First-principles data

According to PBEsol+DMFT, the IrFeCaP₂(100) surface (space group I4̄m2, tetragonal) (7.8 Å thick film) (remark: doubtful: the cells may differ in a second way, such as a distortion that only some of them made, so their differences needn't come from the stated change) has a largest lasting moment of a d shell in the paramagnet of 0.754 μB, a largest instantaneous moment of a d shell of 1.785 μB and a mass enhancement of the quasiparticles of 1.496.
At the HSEsol level, a neutral Fe vacancy in CaLaFe2O6 (space group R32) (40-atom cell) shows a net spin moment of the cell of 28 μB and a largest spin moment on one atom of 3.930 μB.
At the PET-OMAD-S+D3(BJ) (machine-learned potential) level, Al₂Se₅ (space group C2/m, monoclinic) shows a lowest optical phonon at the zone centre (negative if imaginary) of 50.36 cm⁻¹.
According to PET-MAD-S 1.6 (machine-learned potential), K_La (7-fold site) in Pb₄Ni₃La₄ (space group R3, rhombohedral) (1 out of 12) has a substitution energy of 1.30 eV.
According to r2SCAN+SOC, TlPrTe₂ (space group R3̄m, rhombohedral) has a density of states within about 0.2 eV of the Fermi level of 1.290 states/eV per atom, a largest spin moment on one atom of 2.004 μB and a largest orbital moment on one atom, in size of 0.506 μB.
At the r2SCAN level, Va_Sb⁰ (next to 4 Ga) in Al₃Ga₂Sb₅ (space group I4̄m2, tetragonal) (vs. pure elements, 30 atoms/cell) shows a formation energy of 3.36 eV.
At the GW (G0W0@r2SCAN) level, Ag_Si in beta-silicon nitride (1 out of 18) shows a calculated widest gap near the Fermi level of 3.635 eV and a calculated gap between filled and empty levels of 1.067 eV. Measurements on undoped Si3N4 (amorphous) find a band gap of 5.0 eV (approximate value).
According to r2SCAN, the CdMg₂S₂Se(010) surface (space group Cmc2₁, orthorhombic) (3.6 Å thick film) has an electron affinity of 2.89 eV.
At the HSE06 level, Gaᵢ⁰ in GaAu₂Y₃Mg₃ (space group P6̄2m, hexagonal) (vs. pure elements, 27 atoms/cell) (remark: doubtful: it includes the strain energy of another functional's geometry) shows a formation energy of 1.21 eV.
At the PBEsol level, a neutral Te interstitial in AgAlSiTe4 (space group I-4) (35-atom cell, from the pure elements) shows a formation energy of 1.97 eV.
At the AM05 level, Cr_Fe in Co₂FeS₄ (space group I4₁/amd, tetragonal) (1 out of 4) shows a density of states within about 0.4 eV of the Fermi level of 0.799 states/eV per atom.
At the HISS level, the Zn₂MgTe₃(110) surface (space group C222₁, orthorhombic) (5.9 Å thick film) shows an electron affinity of 3.30 eV.